amorphous Al2O3 with 7.2 OH/nm², MoCl5 adsorbed on a full inhibitor layer of butyltrihydroxysilane (bound by Si(nBu)(OH)3 + OH* → SiC4H11O3* + H2O; 3.6 per nm²), less one molecule per cell,, 1.11 nm² cell, gas at 10 Pa by transition-state theory on rev-vdW-DF2//r2SCAN+rVV10 (remark: not checked against measurements; one patch of a glass that a learned potential made; the reference layer relaxed to a lower form; the slab has a lower form; with estimated vibrations) -> lg θ_eq for molecular adsorption at 400 °C, with no reactions considered -5.0
zinc-blende Si0.5Ge0.5, nitrogen substituting for silicon (N_Si), an ordered alloy, charge +1 by DFT-r2SCAN (remark: such values missed their lab check; one k-point can split like atoms by about 0.3 eV; the frozen core may make Si's shifts 10 to 20% too large) -> initial-state Si 2p core-level binding-energy shift relative to the perfect crystal, averaged over 12 atoms 3.8 Å from the defect center 0.29 eV
(11-20) 180° domain wall in wurtzite CuBr, the armchair inversion boundary, at +3% biaxial strain across the polar axis by DFT-r2SCAN (remark: not checked against measurements) -> domain wall energy 20.7 mJ/m², domain-wall motion barrier per unit wall area 42.3 mJ/m², difference in polarization between the domains on either side of the wall 52.9 μC/cm2
SiMe2(NMe2)2 adsorbed on bare monoclinic WO3(001), coverage 0.92 per nm², intact by r2SCAN+rVV10 (remark: the gap nearly closes, so it's sensitive to the cell and method) -> shortest H_ads–W_surf bond distance 2.59 Å, maximum adsorption-induced Si–N bond length change 0.022 Å, maximum adsorption-induced Si–C bond length change -0.017 Å
neutral He atom interacting with a neutral Al atom in vacuum, lowest electronic state found, head-on collision, by centre-of-mass energy by scalar-relativistic PBE0 (remark: not checked against measurements) -> distance of closest approach r_0 at E = 1000 eV 0.1589 Å, distance of closest approach r_0 at E = 3000 eV 0.0783 Å
amorphous SiOCN network in which 11% of the atoms are hydrogen (simulation cell Si40O40N18C10H14), reaction Si-N + HCl → Si-Cl + H-N of one molecule with one Si-N bond, at one 1.81 Å bond picked as typical, with the attacked Si bonded to 2 O and 2 N, and the leaving N to 3 Si at angles of 106° and 127° to the bond by r2SCAN+rVV10 (remark: barely checked against measurements; the glass is a bond-switching model; probably about 0.2 eV too low, to judge by coupled cluster on molecules) -> E_TS (vs. free gas + empty glass) 1.41 eV, E_TS − E(lowest state of the molecule beside the bond) 1.49 eV
gas-phase reaction Ti(NHMe)(OMe)3 → TiH(OMe)3 + HN=CH2 by transition-state theory on PBE0-D3(BJ) (remark: not checked against measurements; the saddle lies below the separated products) -> log10 of the high-pressure-limit rate constant in s⁻¹ at 200 °C -10.2, log10 of the high-pressure-limit rate constant in s⁻¹ at 300 °C -6.2, log10 of the high-pressure-limit rate constant in s⁻¹ at 400 °C -3.4
reaction Ir(C2H4)2Cp(g) + 1/2 H2(g) → Ir(s) + CpH(g) + 2 C2H4(g) by RPBE//rev-vdW-DF2 (remark: this method missed its lab check, putting depositions too far uphill) -> reaction energy from total electronic energies -0.34 eV, ΔG_rxn (200 °C, each gas at 1 bar) -1.60 eV, ΔG_rxn (300 °C, each gas at 1 bar) -1.85 eV, ΔG_rxn (400 °C, each gas at 1 bar) -2.10 eV
aqueous half-reaction [MoOF3(HF)(H2O)] + H⁺ + e⁻ ⇌ [MoF4(H2O)2] by ωB97M-V/SMD//B3LYP-D4 with no outer waters (remark: this method missed its lab check; the method's mean absolute error on like measurements is 0.49 V; a structure keeps a stray imaginary mode) -> standard half-cell reduction potential versus SHE 0.38 V
ring-C6 adsorbed on Rh(211), ring-C6: a ring of bare carbon atoms by rev-vdW-DF2 -> smallest bond length between C of the adsorbate and Rh of the surface 2.05 Å, maximum C-C bond length within the adsorbate 1.50 Å
Br atom transfer from adsorbed SiBr2I to the Si-terminated Mo5Si3(110) surface, leaving SiBrI* by r2SCAN+rVV10//rev-vdW-DF2 (remark: the same calculation in rev-vdW-DF2 missed its lab check; the saddle has no imaginary mode on a rigid slab) -> E_a from the adsorbed reactant 0.25 eV
4H-silicon carbide, oxygen substituting for carbon complexed with nitrogen substituting for carbon (O_C–N_C), 4H polytype, charge 0, spin 1/2, on the hexagonal site of C and the quasi-cubic site of C, about Cs symmetry, nucleus: C with 4 Si at 1.89 to 1.91 Å, 3.4 Å from the atom with the most spin by DFT-HSE06 (remark: this charge is never the stable one) -> smallest-magnitude principal value of the ¹³C hyperfine tensor 11.9 MHz, ¹³C hyperfine tensor eigenvalue with the second-largest absolute value 11.9 MHz, largest-magnitude principal component of the carbon-13 HFC tensor 13.0 MHz, core spin-polarisation contribution to the ¹³C Fermi contact term 0.33 MHz
F in place of one Cu atom 4.1 Å below the Cu(111) surface by rev-vdW-DF2 -> z(F) − z(top atoms of clean surface) -4.57 Å, off-center displacement of F 0.42 Å, nearest F–Cu separation 2.27 Å, net charge on fluorine (Bader partitioning) -0.73 e, maximum host-atom displacement Δr_max 0.06 Å
wurtzite GaN with Mg on 12.5% of the cation sites and compensating vacancies on 4.17% of the N sites, stress-free, one quasi-random Ga42Mg6N46 cell by r2SCAN+rVV10 (remark: not checked against measurements) -> lattice constant a 3.210 Å, cell length c 5.204 Å
amorphous InGaZnO4 (cooled at 270 K/ps), O atom (bonded to 1 In and 2 Ga; 3.17 Å from the defect) at an O vacancy (charge +2; the missing O was bonded to 1 In, 1 Ga and 2 Zn; nearest metals In at 2.2 Å, Ga at 2.4 Å, Zn at 2.4 Å, Zn at 2.5 Å and In at 3.6 Å) by DFT-r2SCAN (remark: not checked against measurements; a learned potential made the glass; without the cell's charged background, about 0.2 eV higher per unit of positive charge; with the core hole its sign may differ) -> initial-state contribution to the O 1s binding energy shift from the average over O atoms in the defect-free film 0.95 eV, initial-state oxygen 1s core-electron binding energy minus that of the same atom without the defect 0.34 eV
Cu_i in amorphous HfO2, Fermi level at mid-gap by PBEsol on r2SCAN geometries (remark: not checked against measurements; a learned potential made the glass) -> thermodynamically stable charge state 1 e